Simulation summary

Within HISS, H_i in a-In-Ga-Mg-O (In:Ga:Mg = 1:1:1) (remark: a learned potential made the glass; not checked against measurements; in r2SCAN it would probably ionise first at some sites) is found to have a standard deviation over sites of the lowest single-hop barrier (charge -1, H moves among the metals) of 0.36 eV. interstitial H in amorphous In2O3 (in cells of 150 atoms) was studied in DD-PBE0 (remark: a learned potential made the glass; not checked against measurements; in r2SCAN it would probably ionise first at most sites; a larger cell would probably lower r2SCAN's barrier at most sites), where its standard deviation over sites of the lowest single-hop barrier (charge -1, H moves among the metals) equals 0.33 eV. a V_O filled by one H in amorphous In-Ge-O, In:Ge = 5:1 was studied in HISS (remark: a learned potential made the glass; not checked against measurements; in r2SCAN it would probably ionise first at some sites), where its standard deviation over sites of the lowest single-hop barrier (charge +1, H moves among the metals) equals 0.75 eV and its standard deviation over sites of the lowest single-hop barrier (charge +1, from H on metal to a hydroxyl) equals 0.45 eV. V_O in a-In-Sn-Zn-O (In:Sn:Zn = 4:1:1) was studied in DD-PBE0 (remark: a learned potential made the glass; not checked against measurements; only 5 of 24 sites gave a value; in r2SCAN it would probably ionise first at most sites; a larger cell would probably lower r2SCAN's barrier at most sites), where its standard deviation over sites of the lowest single-hop barrier (charge 0, the vacancy moves) equals 0.67 eV.